| Formula | Symmetry | System | Functional | Remark | γ_surf [J/m^2] |
|---|---|---|---|---|---|
| (102)-oriented stannite-type Cu2ZnGeTe4 surface | - | - | r²SCAN+rVV10 | - | 0.5 |
| (011)-oriented NbMo5 surface | #65 | - | r²SCAN+rVV10 | - | 3.5 |
| (310)-oriented Mn8Rh surface | #139 | - | DFT-r2SCAN | - | 2.0 |
| (301)-oriented MnPtO4 surface | #109 | - | DFT-r2SCAN | may be polar | 1.7 |
| (310)-oriented Tl3TaSe4 surface | #217 | - | r²SCAN+rVV10 | - | 0.4 |
| (113)-oriented SbTe3 surface | #123 | - | r²SCAN+rVV10 | - | 0.3 |
| (203)-oriented Ga5SnSb3Te surface | #1 | - | r²SCAN+rVV10 | - | 0.7 |
| (111)-oriented V5Ge3 surface | #140 | - | DFT-r2SCAN | - | 1.9 |
| PON | I212121 | (001) surface | r²SCAN+rVV10 | - | 1.6 |
| (110)-oriented Hf2NbAl surface | #123 | - | DFT-r2SCAN | - | 2.0 |
| (131)-oriented Er2Sc3S6 surface | #12 | - | DFT-r2SCAN | - | 0.7 |
| Y2O2Te | I4/mmm | (001) surface | DFT-r2SCAN | may be polar | 1.6 |
| (11-24)-oriented Y2Zn2Te surface | #187 | - | r²SCAN+rVV10 | - | 1.2 |
| (211)-oriented USi3 surface | #221 | - | DFT-r2SCAN | - | 1.5 |
| (103)-oriented ZnGeAsP surface | #24 | - | DFT-r2SCAN | may be polar | 0.9 |
| CCl2F2 | Fdd2 | (100) surface | r²SCAN+rVV10 | - | 0.1 |
| (01-1)-oriented Na2H4Te2O7 surface | #2 | - | r²SCAN+rVV10 | - | 0.5 |
| La4ThSb5 | I4/m | (001) surface | DFT-r2SCAN | - | 0.6 |
| (11-1)-oriented BiTeSe3 surface | #11 | - | r²SCAN+rVV10 | perhaps lowered by a distortion | 0.2 |
| (211)-oriented ScW2 surface | #227 | - | DFT-r2SCAN | - | 2.6 |
| (211)-oriented TiPtZn2 surface | #216 | - | DFT-r2SCAN | - | 1.7 |
| TmHgO | P4/nmm | (001) surface | DFT-r2SCAN | - | 0.7 |
| (111)-oriented SrGeOSe2 surface | #19 | - | r²SCAN+rVV10 | - | 0.6 |
| (102)-oriented SrMg4Pd surface | #51 | - | DFT-r2SCAN | - | 0.7 |